Calculations on rhombohedral Mn2AuC in R-3m, #166 with r2SCAN yield an unscreened Drude plasma energy of 2.27 eV, a minimum unscreened plasma energy over polarizations of 1.53 eV, a lowest plasmon frequency of 10.74 eV, a plasmonic quality factor −ε1/ε2 at 633 nm of 0.22, a solar absorptivity of the opaque material of 40 % and a VLT (10 nm film) of 29 %.